First-principles data

## TiVCoRuAs2 [P21/m]
r2SCAN results
maximum atomic magnetic moment μ$_{max}$: 1.76 Bohr magnetons
μ_0M_s: 0.00 T
abs(P(E$_F$)): 0.00 %

## Sr$_2$Ru$_2$O$_7$ [Ima2]
r2SCAN results
maximum atomic magnetic moment μ$_{max}$: 1.44 Bohr magnetons
μ_0M_s: 0.00 T
magnetic energy difference ΔE = E$_{other}$ − E$_{FM}$ (lowest-energy other order): -107 meV per magnetic atom

## Cu$_2$ZrRuO$_6$ [Pmn2$_1$]
r2SCAN results
maximum atomic magnetic moment μ$_{max}$: 0.62 Bohr magnetons
μ_0M_s: 0.00 T

## Y$_4$CoSi$_2$ [P2$_1$]
r2SCAN results
maximum atomic magnetic moment μ$_{max}$: 1.30 Bohr magnetons
μ_0M_s: 0.00 T
abs(P(E$_F$)): 0.00 %
magnetic energy difference ΔE = E$_{other}$ − E$_{FM}$ (lowest-energy other order): -9 meV per magnetic atom